Computed values

Mn6N in P-31m was studied in PBEsol+DMFT, where its highest long-lived on-site d-electron moment in the paramagnetic (PM) phase equals 0.552 μB, its maximum equal-time d-shell moment equals 2.147 μB and its m*/m_band equals 1.742.
NiIr2W in P4/mmm was studied in PBEsol+DMFT, where its highest long-lived on-site d-electron moment in the paramagnetic (PM) phase equals 0.112 μB, its maximum equal-time d-shell moment equals 1.051 μB and its m*/m_band equals 1.131.
Ni4Co4RuCu in P2/m was studied in PBEsol+DMFT, where its highest long-lived on-site d-electron moment in the paramagnetic (PM) phase equals 0.932 μB, its maximum equal-time d-shell moment equals 1.662 μB and its m*/m_band equals 2.258.
ordered NbAs0.5P0.5 in R3m (with the lattice vectors of Hf2AsP) was studied in PBEsol+DMFT, where its highest long-lived on-site d-electron moment in the paramagnetic (PM) phase equals 0.214 μB, its maximum equal-time d-shell moment equals 1.759 μB and its m*/m_band equals 1.137.
Within PBEsol+DMFT, CuV2O6 (copper metavanadate) in P-1 (-1% uniaxial deformation along [001]) is found to have a highest long-lived on-site d-electron moment in the paramagnetic (PM) phase of 0.803 μB and a maximum equal-time d-shell moment of 0.933 μB.
Within PBEsol+DMFT, Fe6BSi2 in P-62m is found to have a highest long-lived on-site d-electron moment in the paramagnetic (PM) phase of 1.529 μB, a maximum equal-time d-shell moment of 2.144 μB and a m*/m_band of 3.453.
Within PBEsol+DMFT, SnPd2Au in P3m1 (with the lattice vectors of AuAg2Sn) is found to have a highest long-lived on-site d-electron moment in the paramagnetic (PM) phase of 0.033 μB, a maximum equal-time d-shell moment of 0.638 μB and a m*/m_band of 1.046.
Within PBEsol+DMFT, TiAl3 (titanium trialuminide) in Fmmm is found to have a highest long-lived on-site d-electron moment in the paramagnetic (PM) phase of 0.135 μB, a maximum equal-time d-shell moment of 1.670 μB and a m*/m_band of 1.138.
Within PBEsol+DMFT, Al5Ti in C2/m is found to have a highest long-lived on-site d-electron moment in the paramagnetic (PM) phase of 0.315 μB, a maximum equal-time d-shell moment of 1.701 μB and a m*/m_band of 1.166.
NbP (niobium phosphide) in Pnma was studied in PBEsol+DMFT, where its highest long-lived on-site d-electron moment in the paramagnetic (PM) phase equals 0.067 μB, its maximum equal-time d-shell moment equals 1.722 μB and its m*/m_band equals 1.096.
PtRhSi in F-43m was studied in PBEsol+DMFT, where its highest long-lived on-site d-electron moment in the paramagnetic (PM) phase equals 0.008 μB, its maximum equal-time d-shell moment equals 1.161 μB and its m*/m_band equals 1.057.
Within PBEsol+DMFT, CaFeCoSiP in Imm2 is found to have a highest long-lived on-site d-electron moment in the paramagnetic (PM) phase of 0.155 μB, a maximum equal-time d-shell moment of 1.672 μB and a m*/m_band of 1.264.
FeCaSrBaO5 in Imm2 (P = 2 GPa) was studied in PBEsol+DMFT, where its highest long-lived on-site d-electron moment in the paramagnetic (PM) phase equals 2.434 μB and its maximum equal-time d-shell moment equals 2.707 μB.
Within PBEsol+DMFT, In2TiY2 in Immm is found to have a highest long-lived on-site d-electron moment in the paramagnetic (PM) phase of 0.727 μB, a maximum equal-time d-shell moment of 1.778 μB and a m*/m_band of 1.330.
Within PBEsol+DMFT, V2MgTe4 in C2/m is found to have a highest long-lived on-site d-electron moment in the paramagnetic (PM) phase of 2.272 μB and a maximum equal-time d-shell moment of 2.698 μB.
Within PBEsol+DMFT, Co2La2Ca in P2/m is found to have a highest long-lived on-site d-electron moment in the paramagnetic (PM) phase of 0.370 μB, a maximum equal-time d-shell moment of 1.491 μB and a m*/m_band of 1.385.
Within PBEsol+DMFT, VNaOBr3Cl in P1 is found to have a highest long-lived on-site d-electron moment in the paramagnetic (PM) phase of 0.036 μB and a maximum equal-time d-shell moment of 1.566 μB.
PtTiSi in F-43m (P = 8 GPa) was studied in PBEsol+DMFT, where its highest long-lived on-site d-electron moment in the paramagnetic (PM) phase equals 0.000 μB and its maximum equal-time d-shell moment equals 1.575 μB.
B19 RhMo in Pmma was studied in PBEsol+DMFT, where its highest long-lived on-site d-electron moment in the paramagnetic (PM) phase equals 0.114 μB, its maximum equal-time d-shell moment equals 1.781 μB and its m*/m_band equals 1.129.
Within PBEsol+DMFT, Ta4WMoRu2 in Amm2 is found to have a highest long-lived on-site d-electron moment in the paramagnetic (PM) phase of 0.059 μB, a maximum equal-time d-shell moment of 1.684 μB and a m*/m_band of 1.055.
AlB2-type manganese diboride (+1.12% [0001]/[11-20] shear strain) was studied in PBEsol+DMFT, where its highest long-lived on-site d-electron moment in the paramagnetic (PM) phase equals 1.809 μB and its maximum equal-time d-shell moment equals 2.495 μB.
MnSrCs2I6 in Fm-3m was studied in PBEsol+DMFT, where its highest long-lived on-site d-electron moment in the paramagnetic (PM) phase equals 4.873 μB and its maximum equal-time d-shell moment equals 4.886 μB.
AgTi2 in I4/mmm was studied in PBEsol+DMFT, where its highest long-lived on-site d-electron moment in the paramagnetic (PM) phase equals 0.101 μB, its maximum equal-time d-shell moment equals 1.680 μB and its m*/m_band equals 1.179.
2H delafossite cuprous aluminate was studied in PBEsol+DMFT, where its highest long-lived on-site d-electron moment in the paramagnetic (PM) phase equals 0.005 μB and its maximum equal-time d-shell moment equals 0.364 μB.
Cu8VNb in Cmmm was studied in PBEsol+DMFT, where its highest long-lived on-site d-electron moment in the paramagnetic (PM) phase equals 0.358 μB, its maximum equal-time d-shell moment equals 1.949 μB and its m*/m_band equals 1.152.
Within PBEsol+DMFT, PdMo2V3 in P4/mmm is found to have a highest long-lived on-site d-electron moment in the paramagnetic (PM) phase of 0.422 μB, a maximum equal-time d-shell moment of 1.929 μB and a m*/m_band of 1.322.
AuNbTiMn in P4mm was studied in PBEsol+DMFT, where its highest long-lived on-site d-electron moment in the paramagnetic (PM) phase equals 2.891 μB and its maximum equal-time d-shell moment equals 3.238 μB.
Zn2AuTi in F-43m was studied in PBEsol+DMFT, where its highest long-lived on-site d-electron moment in the paramagnetic (PM) phase equals 0.242 μB, its maximum equal-time d-shell moment equals 1.751 μB and its m*/m_band equals 1.210.
Within PBEsol+DMFT, NbO (niobium monoxide) in Pm-3m (+1% axial strain along [111] at fixed cross-section) is found to have a highest long-lived on-site d-electron moment in the paramagnetic (PM) phase of 0.114 μB, a maximum equal-time d-shell moment of 1.583 μB and a m*/m_band of 1.132.
LuRu3B in Pm-3m (on the lattice of HfRu3B) was studied in PBEsol+DMFT, where its highest long-lived on-site d-electron moment in the paramagnetic (PM) phase equals 0.182 μB, its maximum equal-time d-shell moment equals 1.488 μB and its m*/m_band equals 1.211.
Within PBEsol+DMFT, MoWTi2S2Se6 in Pmm2 ((010) plane strained biaxially by -1%) is found to have a highest long-lived on-site d-electron moment in the paramagnetic (PM) phase of 0.194 μB, a maximum equal-time d-shell moment of 1.759 μB and a m*/m_band of 1.082.
Ni2Pt7 in P-31m (P = 7.5 GPa) was studied in PBEsol+DMFT, where its highest long-lived on-site d-electron moment in the paramagnetic (PM) phase equals 0.509 μB, its maximum equal-time d-shell moment equals 1.058 μB and its m*/m_band equals 1.543.